Relaxed structures from a DFT study of these cases:
- H2 adsorbed on a full inhibitor layer of butanethiol (bound by BuSH + OH* → C4H9S* + H2O; 3.8 per nm²) on a disordered RuO2 layer on Ru(0001), with 3.8 OH per nm² (a model of ruthenium's native oxide)
- the reaction C4H9S* + H2 → BuSH + H* at a full inhibitor layer of butanethiol (bound by BuSH + OH* → C4H9S* + H2O; 3.8 per nm²) on a disordered RuO2 layer on Ru(0001), with 3.8 OH per nm² (a model of ruthenium's native oxide)

They can include metastable forms and reference structures, such as a clean host or a free molecule. Learned potentials proposed many of the starting structures, and made any amorphous part.

A slab (C20H46O29Ru91S5, net moment 0.6 μB), relaxed in r2SCAN+rVV10 with the first 25 atoms held:
191
Lattice="13.485 0 0 -6.7425 11.6784 0 0 0 30" pbc="T T F"
Ru 1.348 0.779 6
Ru 4.045 0.779 6
Ru 6.742 0.779 6
Ru 9.44 0.779 6
Ru 12.136 0.779 6
Ru 0 3.114 6
Ru 2.697 3.114 6
Ru 5.394 3.114 6
Ru 8.091 3.114 6
Ru 10.788 3.114 6
Ru -1.348 5.45 6
Ru 1.348 5.45 6
Ru 4.045 5.45 6
Ru 6.742 5.45 6
Ru 9.44 5.45 6
Ru -2.697 7.786 6
Ru 0 7.786 6
Ru 2.697 7.786 6
Ru 5.394 7.786 6
Ru 8.091 7.786 6
Ru -4.045 10.121 6
Ru -1.348 10.121 6
Ru 1.348 10.121 6
Ru 4.045 10.121 6
Ru 6.742 10.121 6
Ru 5.387 1.558 8.047
Ru 1.345 3.882 8.031
Ru 6.737 3.87 8.026
Ru 9.421 3.859 8.025
Ru -2.682 6.239 8.01
Ru -0.011 6.249 8.018
Ru 2.721 6.238 8.035
Ru 5.388 6.241 8.042
Ru 8.082 6.256 8.015
Ru -4.051 8.561 8.037
Ru -1.342 8.572 8.046
Ru 1.349 8.574 8.03
Ru 6.736 8.556 8.031
Ru -5.376 10.927 8.048
Ru -2.707 10.894 8.04
Ru 8.09 1.531 8.082
Ru 10.768 1.529 8.087
Ru 0.003 1.556 8.083
Ru 2.678 1.561 8.079
Ru -1.359 3.886 8.064
Ru 4.042 3.897 8.067
Ru 4.082 8.589 8.09
Ru -0.014 10.899 8.068
Ru 2.713 10.888 8.092
Ru 5.385 10.911 8.067
Ru 6.769 5.399 10.021
Ru 9.427 5.439 9.985
Ru 1.336 5.513 10.015
Ru 6.828 10.209 10.05
Ru 8.109 3.04 10.123
Ru 0.042 3.15 10.131
Ru 5.398 3.09 10.12
Ru 10.704 3.052 10.113
Ru 4.091 5.462 10.126
Ru -1.361 5.577 10.119
Ru -2.72 7.74 10.078
Ru -0.003 7.779 10.113
Ru 2.747 7.787 10.098
Ru 8.16 7.782 10.141
Ru 1.251 10.047 10.133
Ru -3.992 10.074 10.105
Ru 1.298 0.832 10.204
Ru 6.668 0.756 10.151
Ru 12.166 0.821 10.205
Ru 4.041 0.859 10.153
Ru 2.625 3.166 10.152
Ru 5.403 7.689 10.225
Ru -1.324 10.123 10.168
Ru 9.403 0.856 10.255
Ru 4.236 10.059 10.282
O -1.418 3.995 11.334
O 2.588 10.719 11.414
O -2.741 9.834 11.83
O 8.753 2.211 11.923
O 6.888 5.071 11.939
O 9.504 5.081 11.883
O 1.168 5.927 11.936
O 6.502 0.659 12.102
O 4.038 1.308 12.063
O 2.956 7.907 12.067
O 12.037 1.141 12.176
O 2.313 3.329 12.15
O 5.577 7.423 12.238
O 8.421 7.605 12.199
Ru 6.809 8.901 12.224
O 5.06 9.944 12.189
O 1.284 0.981 12.294
O 4.094 5.252 12.253
Ru 4.212 3.202 12.411
Ru 6.489 11.343 12.415
Ru -3.919 11.477 12.359
Ru -0.296 7.316 12.604
Ru -2.998 7.942 12.621
Ru 1.635 9.263 12.627
Ru -2.217 5.36 12.671
Ru -0.84 10.478 12.803
Ru 6.953 2.508 12.885
O -5.399 10.209 12.885
Ru 0.915 4.384 13.092
Ru 8.216 5.782 13.158
Ru 2.631 6.341 13.214
Ru 5.747 5.808 13.366
H 0.724 2.037 13.533
O -1.394 8.598 13.495
O 5.516 3.663 13.693
O 10.928 3.709 13.665
O -0.512 5.591 13.687
O -3.413 6.441 13.826
O 1.23 7.7 13.783
O 0.694 10.389 13.789
O 8.07 3.959 13.858
O 0.192 2.729 13.993
Ru 11.725 1.904 14.103
Ru 9.398 2.516 14.071
O 10.197 0.79 14.168
H 4.216 10.28 14.345
S -2.523 11.365 14.263
O 7.125 6.503 14.522
H -3.593 9.25 14.73
S 6.146 11.599 14.771
S 7.399 1.459 14.857
S 4.195 6.669 14.902
H 5.481 9.373 15.181
C 4.92 10.313 15.177
C -3.078 10.006 15.337
H 3.514 4.445 15.547
H -1.949 4.742 15.636
H 2.252 10.402 15.64
H -2.174 9.545 15.737
H 6.753 3.521 15.917
H 9 5.006 15.93
H -4.87 11.009 15.943
S 10.592 2.587 16.108
C 3.682 5.38 16.092
H 1.674 6.146 16.092
H 4.728 2.106 16.173
C 6.846 2.487 16.254
H 2.863 8.883 16.261
C -4.014 10.521 16.417
C 10.968 4.337 16.472
C 2.801 9.955 16.474
C 4.203 10.558 16.501
C 9.714 5.157 16.745
H -3.492 6.216 16.696
H -4.97 8.613 16.706
H 4.114 11.632 16.683
H 4.523 5.234 16.776
C 2.43 5.839 16.825
C 5.565 1.931 16.856
H 5.657 0.843 16.955
H 7.666 2.427 16.976
H -3.501 11.282 17.015
H 1.537 3.906 17.108
C -4.501 9.389 17.324
H 4.79 10.146 17.329
H -1.869 4.295 17.353
H 7.043 5.347 17.406
H 2.666 6.73 17.418
H -2.621 8.31 17.568
C 1.844 4.759 17.726
H 1.03 9.766 17.712
C 2.035 10.191 17.767
H -0.1 5.701 17.85
H -5.289 9.783 17.974
H 1.935 11.262 17.968
H 5.112 3.607 18.136
C 9.042 4.868 18.081
H 3.168 1.971 18.235
C 5.265 2.527 18.228
H 8.875 3.79 18.185
C 7.72 5.61 18.222
H 7.869 6.691 18.17
C -3.393 8.783 18.178
H 2.614 4.389 18.411
C 0.655 5.284 18.52
H 2.543 9.742 18.625
H -2.909 9.552 18.787
C 4.048 1.881 18.876
H 6.14 2.4 18.876
H 9.72 5.146 18.897
H -3.783 8.021 18.856
H 4.223 0.816 19.05
H 0.187 4.497 19.114
H 7.224 5.381 19.168
H 0.963 6.081 19.202
H 3.81 2.34 19.837
